{"compound": "CuCrAsBr", "space_group": "#160", "method": "DFT-PBE", "electron effective mass [m0]": 0.85}